formula & symmetry & functional & volume [Å^3/atom] \\
\hline
La6AgAu3 & Amm2, No. 38 & PBEsol & 27.0 \\
MnCoS2 & P-4m2 & r2SCAN+D3(BJ) & 15.9 \\